First-principles data

According to HSE06, a substitutional vanadium impurity at the Ga site in GaSb (net spin 2 μB at charge 0 and 3 μB at charge -1) has a charge-state transition level (-1/0) referenced to the VBM of 0.51 eV and a charge-state transition level (-1/0) under the CBM of 0.26 eV.